| compound | symmetry | system | method | remark | result |
|---|---|---|---|---|---|
| yttrium aluminum garnet (YAG) | - | interstitial Ti atom (Ti$_{i}$) | r²SCAN with HSE06 band edges | a lower state may be missing; an unsure finite-size correction; such peaks were too low in GaN | free-to-bound emission peak (radiative electron capture, initial q = +4) 1.89 eV |
| monoclinic Al$_7$BN$_8$ | Cm | interstitial O atom (O$_{i}$), an ordered alloy | r²SCAN with HSE06 band edges | a lower state may be missing; the guest may have taken a host atom's site; such peaks were too low in GaN | free-to-bound emission peak (radiative electron capture, initial q = +1) 1.98 eV |
| In3AlAs4 | P-43m | P on Al's site, an ordered alloy | r²SCAN+rVV10 with HSE06 band edges | such peaks were too low in GaN | PL peak position for radiative hole capture by the +1 charge state 0.40 eV |
| monoclinic arsenic selenide | - | Y replacing As (Y$_{As}$), on the 4e site with 3 Se neighbours at a mean 2.42 Å | r²SCAN+rVV10 with HSE06 band edges | such peaks were too low in GaN | free-to-bound emission peak (radiative electron capture, initial q = +2) 0.69 eV |
| tetragonal PTO | - | Ge replacing Pb (Ge$_{Pb}$) | r²SCAN with HSE06 band edges | a charge may not be stable; such peaks were too low in GaN | free-to-bound emission peak (radiative electron capture, initial q = +1) 0.84 eV |
| cubic ordered InAs$_{0.25}$P$_{0.75}$ | P-43m | interstitial W atom (W$_{i}$), an ordered alloy | r²SCAN+rVV10 with HSE06 band edges | a lower state may be missing; such peaks were too low in GaN | PL peak position for radiative hole capture by the +1 charge state 0.51 eV |
| ferroelectric lithium tantalate | - | N replacing O (N$_{O}$) | r²SCAN with HSE06 band edges | such peaks were too low in GaN; this method missed its lab check on levels | free-to-bound emission peak (radiative electron capture, initial q = 0) 1.97 eV |
| cubic magnesium oxide | Fm-3m | Gd replacing Mg (Gd$_{Mg}$) | r²SCAN with HSE06 band edges + a polaron self-interaction correction | such peaks were too low in GaN; this method missed its lab check on levels | PL peak position for radiative hole capture by the 0 charge state 4.82 eV |
| zincblende aluminum phosphide | F-43m | Sb replacing Al (Sb$_{Al}$) | r²SCAN with HSE06 band edges | such peaks were too low in GaN | PL peak position for radiative hole capture by the +1 charge state 0.90 eV |
| alpha-arsenic tritelluride | - | Ru replacing As (Ru$_{As}$), on the 4i site with 6 Te neighbours at a mean 2.87 Å | r²SCAN+rVV10 with HSE06 band edges | such peaks were too low in GaN; this method missed its lab check on levels | free-to-bound emission peak (radiative electron capture, initial q = 0) 0.35 eV |
| α-Ga2O3 | R-3c | interstitial W | r²SCAN with HSE06 band edges | a lower state may be missing; an unsure finite-size correction; such peaks were too low in GaN | PL peak position for radiative hole capture by the +4 charge state 1.14 eV |
| rhombohedral BaTiO3 | R3m | Ga on Ti's site | r²SCAN with HSE06 band edges + a polaron self-interaction correction | a charge may not be stable; such peaks were too low in GaN; this method missed its lab check on levels | free-to-bound emission peak (radiative electron capture, initial q = 0) 2.55 eV |